First-principles data

| Crystal | Symmetry | System | Functional | Remark | Result |
|---|---|---|---|---|---|
| fergusonite LaNbO4 | C2/c | -1.6% uniaxial strain along [001] | WC | - | strain-induced change in total energy 1.807 meV per atom; axial stress under uniaxial loading (tensile positive) -2.687 GPa |
| Sn3GeS2Se6 | P3m1 | -0.8% biaxial strain in the (0001) plane | rVV10 | - | strain-induced change in total energy 1.094 meV per atom; mean in-plane stress σ_∥ (positive = tensile) -0.888 GPa |
| orthorhombic Bi2GeO5 | Cmc21 | - | r²SCAN | without LO-TO splitting | highest optical phonon frequency at Γ 855 cm⁻¹ |
| Zr6ScGa2N3 | C2/m | - | GGA-PBEsol | - | volume 16.3 A^3/atom |
| tetragonal Y6PdPtAg4 | I4/mmm | - | MACE-MPA-0 (machine-learned potential) | - | B_0 70 GPa |
| trigonal KLiPdCl6 | P312 | - | mBEEF | - | volume 26.8 A^3/atom |
| CuScSiTe4 | I-4 | - | r²SCAN | - | volume 32.5 A^3/atom |
| monoclinic ordered GaTa0.5Nb0.5O4 | P2 | - | AM05 | doubtful | electron effective mass 1.15 m₀ |